Computed values

Q: What does SevenNet-0 (machine-learned potential) give for Lu2ScAgO6 (P-1)?
A: The lowest Γ-point phonon frequency excluding acoustic modes (imaginary reported as negative) is 92.21 1/cm.

Q: What does PET-OMat-S (machine-learned potential) give for CoCu7 (Fm-3m) (remark: not the ground state)?
A: The lowest Γ-point phonon frequency excluding acoustic modes (imaginary reported as negative) is 118.2 1/cm.

Task: estimate the DFT (PBEsol) result for Ag2PdO2 (Immm) ((010) biaxial strain, ε∥ = +2%, ε⊥ = 0).
Answer: lowest Γ-point phonon frequency excluding acoustic modes (imaginary reported as negative) 31.99 1/cm

Q: What does DFT (PBEsol) give for Co2NiSn (P4/mmm) (remark: doubtful: it relaxed to a cell whose proportions differ from the given one's by over 8%)?
A: The lowest Γ-point phonon frequency excluding acoustic modes (imaginary reported as negative) is 111.3 1/cm.

Task: estimate the PET-OMat-S (machine-learned potential) result for CoPtGe8 (C222).
Answer: lowest Γ-point phonon frequency excluding acoustic modes (imaginary reported as negative) 75.16 1/cm

Q: What does rVV10 give for VWS2Se2 (P-3m1)?
A: The lowest Γ-point phonon frequency excluding acoustic modes (imaginary reported as negative) is 15.66 1/cm.

Task: estimate the DFT (PBEsol) result for Ti2CoSi2 (P4/mbm).
Answer: lowest Γ-point phonon frequency excluding acoustic modes (imaginary reported as negative) 137.3 1/cm

Q: What does PET-OMAD-S (machine-learned potential) give for CaAl2P2 (R-3m)?
A: The lowest Γ-point phonon frequency excluding acoustic modes (imaginary reported as negative) is 119.0 1/cm.

Task: estimate the PET-OMat-S (machine-learned potential) result for LiScNbCoCu2Al3 (Pm).
Answer: lowest Γ-point phonon frequency excluding acoustic modes (imaginary reported as negative) 122.4 1/cm

Task: estimate the DFT (PBEsol) result for TaMoO5 (Pmma).
Answer: lowest Γ-point phonon frequency excluding acoustic modes (imaginary reported as negative) -149.0 1/cm

Q: What does MACE-MPA-0 (machine-learned potential) give for Be2ZnS2Se (Cmc2_1)?
A: The lowest Γ-point phonon frequency excluding acoustic modes (imaginary reported as negative) is 85.97 1/cm.

Task: estimate the MACE-MPA-0 (machine-learned potential) result for CaTlO3 (Pm-3m).
Answer: lowest Γ-point phonon frequency excluding acoustic modes (imaginary reported as negative) -204.4 1/cm

Task: estimate the PET-OMat-S (machine-learned potential) result for Ti5Ir3Ga2 (P3m1).
Answer: lowest Γ-point phonon frequency excluding acoustic modes (imaginary reported as negative) 33.01 1/cm

Task: estimate the PET-OMat-S (machine-learned potential) result for CuInSn (F-43m).
Answer: lowest Γ-point phonon frequency excluding acoustic modes (imaginary reported as negative) 112.9 1/cm

Q: What does DFT (PBEsol) give for PtBiS (P2_13)?
A: The lowest Γ-point phonon frequency excluding acoustic modes (imaginary reported as negative) is 52.39 1/cm.

Q: What does PET-OMat-S (machine-learned potential) give for Cu2CdSiS2Se2 (C2)?
A: The lowest Γ-point phonon frequency excluding acoustic modes (imaginary reported as negative) is 48.86 1/cm.

Q: What does PET-OMAD-S (machine-learned potential) give for Ca2Al3Ga5 (Pm)?
A: The lowest Γ-point phonon frequency excluding acoustic modes (imaginary reported as negative) is 29.23 1/cm.

Q: What does DFT (r2SCAN) give for Mg2Cu (Fm-3m)?
A: The lowest Γ-point phonon frequency excluding acoustic modes (imaginary reported as negative) is 194.6 1/cm.

Task: estimate the HSE06+D3(BJ) result for CrIrTe (Cmcm).
Answer: lowest Γ-point phonon frequency excluding acoustic modes (imaginary reported as negative) 84.21 1/cm

Q: What does MACE-MPA-0 (machine-learned potential) give for Mg2DyIn3 (Cmmm)?
A: The lowest Γ-point phonon frequency excluding acoustic modes (imaginary reported as negative) is 65.50 1/cm.

Q: What does MACE-MPA-0 (machine-learned potential) give for DyCsSe2 (R-3m)?
A: The lowest Γ-point phonon frequency excluding acoustic modes (imaginary reported as negative) is 50.55 1/cm.

Task: estimate the DFT (PBEsol) result for La3Al15Zr5O37 (Cc) (remark: doubtful: the cell isn't fully relaxed).
Answer: lowest Γ-point phonon frequency excluding acoustic modes (imaginary reported as negative) 58.72 1/cm

Task: estimate the DFT (PBEsol) result for In5Ga2As7 (R3m).
Answer: lowest Γ-point phonon frequency excluding acoustic modes (imaginary reported as negative) 25.47 1/cm

Task: estimate the MACE-MPA-0 (machine-learned potential) result for Hf3FeRh2 (P4/mmm).
Answer: lowest Γ-point phonon frequency excluding acoustic modes (imaginary reported as negative) 52.28 1/cm